| Crystal | Space group | Method | Result |
|---|---|---|---|
| trigonal CdHgN8Ti9Zn2 | P3m1, No. 156 | r2SCAN meta-GGA | volume 11.5 A^3/atom |
| tetragonal BiMg5Pd5Rh | P4/nmm, No. 129 | r2SCAN meta-GGA | mass per unit volume 8.14 g/cm³; ΔE vs. competing phases 57 meV per atom; crystal binding energy relative to isolated atoms 3.64 eV/atom; total density of states (TDOS) at EF 0.36 per eV per atom |